initially clean Nb(110) after adsorption of 13.0 I atoms per nm² (lateral cell area of 0.92 nm²) was studied in r²SCAN+rVV10 (remark: a rebuilt layer, which a real surface needn't reach; from a provisional projection), where its mean I-Nb ICOHP (added I bonded to 3 Nb) equals -1.94 eV and its mean I-Nb bond order ICOBI (added I bonded to 3 Nb) equals 0.37.